Computed values

When Ag2Rb5KBr4 in C2/m, monoclinic (uniaxial [100] strain of -1.5%) is calculated with HSE06 hybrid DFT, the conduction-band effective mass is 0.62 m0.
When Mo2WSe4Te2 in P3m1, trigonal (uniaxial [11-20] strain of +3.6%) is calculated with r2SCAN+D3(BJ), the conduction-band effective mass is 0.65 m0.
We ran r2SCAN meta-GGA on LaLiTe2 in R-3m, rhombohedral and found that its conduction-band effective mass is 0.44 m0.
We ran r2SCAN+D3(BJ) on PtHfS4 in P1, triclinic (at a pressure of 6 GPa) (remark: doubtful) and found that its conduction-band effective mass is 0.60 m0.
We ran r2SCAN+rVV10 on Sc2SeO5 in Aem2, orthorhombic and found that its conduction-band effective mass is 1.45 m0.
We ran BLYP on NbRb2O3F in I4mm, tetragonal (remark: doubtful) and found that its conduction-band effective mass is 0.45 m0.
When SnNa2Br4 in Cmmm, orthorhombic is calculated with r2SCAN meta-GGA, the conduction-band effective mass is 0.56 m0.
We ran TASK on Zn2CdMgS4 in I-42m, tetragonal and found that its conduction-band effective mass is 0.27 m0.